First-principles data

r²SCAN on HSE06 geometries predicts that the (S_{As}–V_{Ga}) defect complex in zincblende gallium arsenide (F-43m) (charge 0, spin 1, about Cs symmetry, nucleus: As with 4 Ga at 2.45 to 2.47 Å, 4.07 Å from the atom with the most spin, mean of 2 alike) (remark: the ground state is unsure; the isotropic part lacks core polarization; in a test radical the isotropic part was over 25% off the all-electron value) has a ⁷⁵As isotropic hyperfine coupling constant a_iso of 9.65 MHz and a ⁷⁵As dipolar hyperfine coupling A_dip (A∥ = A_iso + 2A_dip) of 8.27 MHz.